First-principles data

When MnWF₆ (space group R3̄, rhombohedral) ((0001) biaxial strain, ε = -1.6%) is calculated with PW91, the net spin moment is 0.4 μ_B/atom.